| Compound | System | Functional | Remark | Result |
|---|---|---|---|---|
| bare W(110) | reaction MoCl5 → MoCl4* + Cl* at a full inhibitor layer of 1-hexyne (bound by BuCCH → C6H9* + ½ H2; 5.4 per nm²), less one molecule per cell,, 1.48 nm² cell, gas at 10 Pa | transition-state theory on optB88-vdW//r2SCAN+rVV10 | not checked against measurements; an unconfirmed saddle; other bonds change too; the inhibitors move aside, over an unknown barrier; the top may be a constrained point on the way into the layer; with estimated vibrations | log10 of the reverse rate constant in s⁻¹ (400 °C) 11.3 |
| amorphous InGaZnO4 with a low mass density of 5.53 g cm⁻³ | O atom (bonded to 2 In and 2 Zn; 2.96 Å from the defect) at interstitial H (charge -1; as a hydroxyl; nearest metals Ga at 2.6 Å, Ga at 2.7 Å, Zn at 2.8 Å, In at 2.9 Å and In at 3.0 Å) | r2SCAN | not checked against measurements; a learned potential made the glass; metals trap two of the electrons, and in HSE06 such forms are almost never as stable as charge +1; includes a lasting rearrangement of the glass; without the cell's charged background, about 0.2 eV higher per unit of positive charge; with the core hole its sign may differ | initial-state O 1s binding-energy shift (relative to its element's mean in the defect-free film) 0.03 eV; initial-state O 1s binding-energy shift (relative to the same atom without the defect) -0.05 eV |